With r²SCAN+rVV10 on r²SCAN geometries, we obtain for the recoil ejection of F from the surface of OH/H-terminated Si(100)-(2×1) (one of each per dimer, all OH on the same side of the row) after replacement of 3.4 OH per nm² by F (outward normal impulse on an outermost fluorine atom bound to 1 surface silicon atom, 1.18 nm² simulation cell at 0 K) (remark: the same calculation in r2SCAN missed its lab check on differences between elements' cohesive energies) a rigid dissociation energy for loss of neutral F (no atoms relaxed) of 5.84 eV. Calculations on the recoil ejection of F from the surface of Si0.5Ge0.5(100)-(2×1), with one H on each dimer atom, then modified (H replaced by F: 0.8 per nm²) (1.22 nm² slab at 0 K, F launched along the outward normal from 0.06 Å below the top atom, 1 bond to substrate Si) with HSE06 on r²SCAN geometries (remark: not checked against measurements) yield a rigid dissociation energy for loss of neutral F (no atoms relaxed) of 5.72 eV.